Calculated properties

Task: estimate the rVV10 result for CdI2-type ferrous bromide (space group #164) (spins up-up-down).
Answer: spin polarisation near the Fermi level -28.24 % and largest spin moment on one atom 3.413 μB
In experiments on FeBr2 (P-3m1), the ordered moment is 4.2 μB (for Fe, 4.2 K).

Task: estimate the r2SCAN result for tetragonal Cr4ZnGa (space group #129) (remark: not the ground state; doubtful).
Answer: spin polarisation near the Fermi level -0.61 %, largest spin moment on one atom 2.799 μB, Poisson's ratio (Hill average) 0.214, longitudinal speed of sound in a polycrystal 6.062 km/s, transverse speed of sound in a polycrystal 3.658 km/s and elastic Debye temperature 513.8 K

Q: What does r2SCAN give for orthorhombic NbMoTi2O8 (space group #21) (-1.5% biaxial strain in the (001) plane)?
A: The spin polarisation near the Fermi level is 77.21 %, the largest spin moment on one atom is 2.170 μB, the energy relative to the unstrained cell is 3.188 meV/atom and the mean in-plane stress, positive in tension is -2.539 GPa.

Task: estimate the r2SCAN result for Y3TiN (space group Pm-3m).
Answer: spin polarisation near the Fermi level 11.57 %, shear modulus (Hill average) 43.42 GPa, Young's modulus (Hill average) 52.27 GPa, elastic constant C11 59.76 GPa, elastic constant C12 -15.33 GPa and elastic constant C44 47.85 GPa

Q: What does vdW-DF2 give for trigonal Na3Ag3Zn2NiO6 (space group #157)?
A: The spin polarisation near the Fermi level is -41.29 % and the largest spin moment on one atom is 1.718 μB.

Task: estimate the HSEsol result for tetragonal Ru3Co3Ni (space group #107) (-4.5% biaxial strain in the (001) plane) (remark: doubtful: the cells may be in different spin or electronic states, so their differences needn't come from the stated change).
Answer: spin polarisation near the Fermi level 6.83 %

Task: estimate the PBEsol result for hexagonal CePt2Zn3 (space group #191) (-1% biaxial strain in the (0001) plane).
Answer: spin polarisation near the Fermi level 42.34 %, largest spin moment on one atom 0.377 μB, energy relative to the unstrained cell 1.833 meV/atom and mean in-plane stress, positive in tension -1.751 GPa

Task: estimate the r2SCAN result for rhombohedral CdCr2VO6 (space group #146) (R3 order with 100% unlike pairs).
Answer: spin polarisation near the Fermi level 100 % and largest spin moment on one atom 2.606 μB

Q: What does AM05 give for cubic Mo3Fe (space group #223) (on the lattice of V3Fe)?
A: The spin polarisation near the Fermi level is 10.76 % and the largest spin moment on one atom is 0.330 μB.

Q: What does PBEsol give for NdBi2O4Cl (space group P4/mmm)?
A: The spin polarisation near the Fermi level is 97.27 % and the largest spin moment on one atom is 2.762 μB.

Q: What does r2SCAN give for hexagonal Mn3Ge (space group #194) (-0.75% uniaxial strain along [0001]) (remark: doubtful)?
A: The spin polarisation near the Fermi level is -28.69 %.

Task: estimate the r2SCAN result for CoBiO (space group R-3m) (remark: doubtful).
Answer: spin polarisation near the Fermi level -44.41 %

Q: What does r²SCAN+D3(BJ) give for HfTiVS6 (space group P312)?
A: The spin polarisation near the Fermi level is 92.30 % and the largest spin moment on one atom is 1.188 μB.

Task: estimate the vdW-DF-C09 result for Sc3CoCu2 (space group P4/mmm) (remark: doubtful).
Answer: spin polarisation near the Fermi level 4.83 %

Q: What does r2SCAN give for Ba2CoB2O6 (space group R-3m) (+2.4% biaxial strain in the (0001) plane)?
A: The spin polarisation near the Fermi level is -100 %, the largest spin moment on one atom is 2.685 μB and the mean in-plane stress, positive in tension is 6.864 GPa.

Task: estimate the r²SCAN+rVV10 result for cubic NaMoF6 (space group #225).
Answer: spin polarisation near the Fermi level 100 % and largest spin moment on one atom 0.887 μB

Task: estimate the r2SCAN result for tetragonal ErZrBi (space group #129).
Answer: spin polarisation near the Fermi level -70.59 % and largest spin moment on one atom 2.550 μB

Task: estimate the PBEsol result for Ce2PdRh5B2 (space group I4/mmm).
Answer: spin polarisation near the Fermi level 86.26 % and largest spin moment on one atom 0.482 μB

Task: estimate the PBEsol result for tetragonal Y3CoZn2 (space group #123) (at 1 GPa).
Answer: spin polarisation near the Fermi level -11.46 %, largest spin moment on one atom 0.703 μB, magnetocrystalline anisotropy (positive for an easy axis) 0.006 meV/atom, magnetocrystalline anisotropy per volume (positive for an easy axis) 0.049 MJ/m³ and orbital moment of the most magnetic element 0.052 μB

Task: estimate the LAK result for tetragonal Mg2Sc2Co (space group #139) (at 8 GPa).
Answer: spin polarisation near the Fermi level 42.74 % and largest spin moment on one atom 1.554 μB

Q: What does r2SCAN give for Zr2CoAs2 (space group P63/mmc) (remark: doubtful)?
A: The spin polarisation near the Fermi level is -39.30 %.

Task: estimate the PBEsol result for tetragonal Gd2Fe2O3Se2 (space group #139).
Answer: spin polarisation near the Fermi level -31.26 % and largest spin moment on one atom 6.773 μB

Q: What does rev-vdW-DF2 give for rhombohedral Hf2VS6 (space group #148)?
A: The spin polarisation near the Fermi level is 96.95 % and the largest spin moment on one atom is 1.031 μB.

Task: estimate the OFR2 result for rhombohedral SrCa2Ni9 (space group #166).
Answer: spin polarisation near the Fermi level -31.02 % and largest spin moment on one atom 0.365 μB

Task: estimate the PBEsol result for IrCo3Ag (space group R3m).
Answer: spin polarisation near the Fermi level -33.48 % and largest spin moment on one atom 1.682 μB

Q: What does PBEsol give for orthorhombic IrRh2Fe3Co2 (space group #69) (remark: doubtful)?
A: The spin polarisation near the Fermi level is 7.75 %.

Task: estimate the r2SCAN result for cubic V2GaS4 (space group #227) (remark: not the ground state).
Answer: spin polarisation near the Fermi level 95.94 %, elastic constant C11 74.82 GPa, elastic constant C12 109.4 GPa, elastic constant C44 -1.45 GPa and largest spin moment on one atom 2.192 μB

Task: estimate the vdW-DF result for tetragonal Zr5Au4Co (space group #123).
Answer: spin polarisation near the Fermi level 2.29 % and largest spin moment on one atom 0.777 μB

Task: estimate the r2SCAN result for Hf3Co4Al (space group R-3m) (on the lattice of Hf3Ru4Al) (remark: doubtful: two programs disagree under PBEsol).
Answer: spin polarisation near the Fermi level 93.41 %

Q: What does PBEsol give for tetragonal Ba2FeO5 (space group #107) (spins parallel)?
A: The spin polarisation near the Fermi level is 60.53 % and the largest spin moment on one atom is 1.557 μB.

Q: What does MS1 give for tetragonal CeCu2Sn2 (space group #139)?
A: The spin polarisation near the Fermi level is 20.85 % and the largest spin moment on one atom is 0.913 μB.

Q: What does PBEsol give for monoclinic MnCoPt2Ni2 (space group #10) (remark: doubtful)?
A: The spin polarisation near the Fermi level is -2.32 %.